With DFT (r2SCAN), we obtain for a two-dimensional structure of Cu1 O2 Sn1 in P4mm (layer number N = 1) (remark: doubtful: it includes the strain energy of another functional's geometry) a cleavage energy of 0.04 J/m².
With rev-vdW-DF2, we obtain for a two-dimensional structure of hexagonal graphite (C) (3-layer stack) (remark: doubtful) a cleavage energy of 0.40 J/m².
Calculations on a sheet of Janus SnSSe in P3m1 (2 layers) with MACE-MPA-0+D3(BJ) (machine-learned potential) yield a cleavage energy of 0.38 J/m².
With rev-vdW-DF2, we obtain for a two-dimensional structure of B1 N1 in P-6m2 (3-layer stack) a cleavage energy of 0.38 J/m².
Calculations on a sheet of ZrSnS2Se2 in Cm (1 layer) with PBE+D3(BJ) yield a cleavage energy of 0.37 J/m².
With RPBE+D3+U, we obtain for a two-dimensional structure of Cl2 Zn1 in R-3m (2-layer stack) a cleavage energy of 0.19 J/m².
Calculations on a two-dimensional structure of Br1 Zr1 in R-3m (layer number N = 1) with PBE+D3(BJ) yield a cleavage energy of 0.35 J/m².
Calculations on a two-dimensional structure of γ-In2S3 in P-3m1 (3-layer stack) with PBE+D3(BJ) yield a cleavage energy of 0.32 J/m².
With PBE+D3(BJ), we obtain for a sheet of MoReS4 in C2/m (1 layer) a cleavage energy of 0.59 J/m².
With MACE-MPA-0+D3(BJ) (machine-learned potential), we obtain for a two-dimensional structure of Hf1 S8 Sn3 in P-3m1 (3-layer stack) a cleavage energy of 0.41 J/m².
Calculations on a two-dimensional structure of Mo1 S1 Te1 in R3m (2-layer stack) with r²SCAN+D3(BJ) yield a cleavage energy of 0.64 J/m².
Calculations on a sheet of ZnSiCS in R3m (3 layers) with PBE+D3(BJ) yield a cleavage energy of 0.51 J/m².